DFT results

PBEsol at r²SCAN's lattice gives substitutional P on the Si site neighboring a Si vacancy defect in 3C-carborundum [F-43m, cubic] (3C host, defect with charge -1 and Cs point-group symmetry) a bond length P-C (the shortest at the defect) of 1.710 Å.